Calculated properties

Task: estimate the r2SCAN result for an O atom (bonded to 1 Ga and 2 Zn; 2.79 Å from the defect) at an O vacancy holding one H (charge +1; as H on metal; the missing O was bonded to 1 In and 2 Ga; nearest metals Ga at 1.8 Å, Ga at 1.8 Å, In at 2.2 Å, Zn at 3.4 Å and In at 3.4 Å) in InGaZnO4 (amorphous, low density, 5.53 g/cm³) (remark: such values missed their lab check; a learned potential made the glass).
Answer: ¹⁷O quadrupole coupling C_Q (eQV_zz/h) 5.36 MHz and EFG tensor asymmetry 0.56

Q: What does LAK on r2SCAN geometries give for an O atom (bonded to 1 In and 2 Zn; 2.55 Å from the defect) at interstitial H (charge -1; as H on metal; nearest metals Zn at 1.6 Å, Zn at 1.6 Å, In at 2.7 Å, Zn at 3.1 Å and Zn at 3.2 Å) in In-Ga-Zn oxide (amorphous, 1:3:6 metal atomic ratio) (remark: such values missed their lab check; a learned potential made the glass; usually not the lowest form at this charge; includes a lasting rearrangement of the glass)?
A: The ¹⁷O quadrupole coupling C_Q (eQV_zz/h) is 3.69 MHz.

Task: estimate the HSE06 on r2SCAN geometries result for an O atom (bonded to 1 Ga and 2 Zn; 3.85 Å from the defect) at interstitial H (charge +1; as a hydroxyl; nearest metals Zn at 2.3 Å, Zn at 2.5 Å, In at 2.7 Å, Ga at 2.9 Å and Ga at 3.0 Å) in amorphous In-Ga-Zn oxide (In:Ga:Zn = 2:2:1) (remark: such values missed their lab check; a learned potential made the glass; includes a lasting rearrangement of the glass).
Answer: ¹⁷O quadrupole coupling C_Q (eQV_zz/h) 2.82 MHz

Q: What does r2SCAN give for an O atom (bonded to 3 In at 2.07 to 2.12 Å) in In-Ga-Zn oxide (amorphous, 1:2:1 metal atomic ratio) (melt-quench model no. 1, without defects) (remark: such values missed their lab check; a learned potential made the glass)?
A: The ¹⁷O quadrupole coupling C_Q (eQV_zz/h) is 4.99 MHz and the EFG tensor asymmetry is 0.81.

Task: estimate the LAK on r2SCAN geometries result for an O atom (bonded to 4 In; 3.39 Å from the defect) at an O vacancy (charge +2; the missing O was bonded to 2 In and 1 Zn; nearest metals In at 2.6 Å, In at 2.6 Å, Zn at 2.9 Å, Ga at 3.1 Å and In at 3.5 Å) in In-Ga-Zn oxide (amorphous, 3:1:1 metal atomic ratio) (remark: such values missed their lab check; a learned potential made the glass; includes a lasting rearrangement of the glass).
Answer: ¹⁷O quadrupole coupling C_Q (eQV_zz/h) 1.51 MHz

Task: estimate the HSE06 on r2SCAN geometries result for an O atom (bonded to 1 In, 1 Ga and 1 Zn; 3.79 Å from the defect) at an O vacancy holding one H (charge +1; as H on metal; the missing O was bonded to 1 In and 3 Zn; nearest metals Zn at 2.0 Å, In at 2.1 Å, Zn at 2.4 Å, Zn at 2.5 Å and Zn at 3.4 Å) in amorphous In-Ga-Zn oxide (In:Ga:Zn = 3:1:2) (remark: such values missed their lab check; a learned potential made the glass).
Answer: ¹⁷O quadrupole coupling C_Q (eQV_zz/h) 4.90 MHz

Task: estimate the HSE06 on r2SCAN geometries result for an O atom (bonded to 1 In, 1 Ga and 2 Zn; 3.91 Å from the defect) at interstitial H (charge +1; as a hydroxyl; nearest metals Zn at 2.4 Å, In at 2.4 Å, In at 2.7 Å, In at 2.8 Å and In at 3.0 Å) in In-Ga-Zn oxide (amorphous, 4:2:3 metal atomic ratio) (remark: such values missed their lab check; a learned potential made the glass).
Answer: ¹⁷O quadrupole coupling C_Q (eQV_zz/h) -2.84 MHz

Q: What does LAK on r2SCAN geometries give for an O atom (bonded to 2 In and 2 Zn at 1.95 to 2.22 Å) in amorphous indium zinc oxide with an atomic In:Zn ratio of 1:1 (melt-quench model no. 1, without defects) (remark: such values missed their lab check; a learned potential made the glass)?
A: The ¹⁷O quadrupole coupling C_Q (eQV_zz/h) is 2.67 MHz.

Task: estimate the HSE06 on r2SCAN geometries result for an O atom (bonded to 3 Ga; 3.63 Å from the defect) at interstitial H (charge +1; as a hydroxyl; nearest metals Ga at 2.3 Å, Ga at 2.4 Å, Ga at 2.4 Å, Ga at 2.8 Å and Ga at 3.0 Å) in amorphous form of Ga2O3 (remark: such values missed their lab check; a learned potential made the glass).
Answer: ¹⁷O quadrupole coupling C_Q (eQV_zz/h) -5.91 MHz

Q: What does LAK on r2SCAN geometries give for an O atom (bonded to 2 In and 2 Zn; 3.81 Å from the defect) at an O vacancy (charge +2; the missing O was bonded to 2 In and 2 Zn; nearest metals Zn at 1.8 Å, Zn at 2.4 Å, In at 2.6 Å, Zn at 2.6 Å and In at 2.7 Å) in amorphous indium zinc oxide with an atomic In:Zn ratio of 1:3 (remark: such values missed their lab check; a learned potential made the glass)?
A: The ¹⁷O quadrupole coupling C_Q (eQV_zz/h) is 2.10 MHz.

Q: What does LAK on r2SCAN geometries give for an O atom (bonded to 1 In, 1 Ga and 2 Zn at 1.84 to 2.17 Å) in amorphous In-Ga-Zn oxide (In:Ga:Zn = 1:4:1) (defect-free, quenched sample 1) (remark: such values missed their lab check; a learned potential made the glass)?
A: The ¹⁷O quadrupole coupling C_Q (eQV_zz/h) is -3.05 MHz.

Q: What does LAK on r2SCAN geometries give for an O atom (bonded to 1 In, 1 Ga and 1 Zn; 3.29 Å from the defect) at an O vacancy (charge 0; the missing O was bonded to 2 Ga and 1 Zn; nearest metals Ga at 1.5 Å, Ga at 1.8 Å, Ga at 3.2 Å, Zn at 3.3 Å and Zn at 3.4 Å) in amorphous In-Ga-Zn oxide (In:Ga:Zn = 1:1:2) (remark: such values missed their lab check; a learned potential made the glass; includes a lasting rearrangement of the glass)?
A: The ¹⁷O quadrupole coupling C_Q (eQV_zz/h) is 4.70 MHz.